r²SCAN+rVV10 gives Ta₀.₅₇Zr₀.₄₃O₂.₂₈₅ glass (remark: a learned potential made the glass) a cv (harmonic, 100 K) of 0.142 J g⁻¹ K⁻¹, a cv (harmonic, 150 K) of 0.213 J g⁻¹ K⁻¹, a cv (harmonic, 200 K) of 0.268 J g⁻¹ K⁻¹, a cv (harmonic, 250 K) of 0.310 J g⁻¹ K⁻¹, a cv (harmonic, 300 K) of 0.341 J g⁻¹ K⁻¹ and a cv (harmonic, 400 K) of 0.381 J g⁻¹ K⁻¹.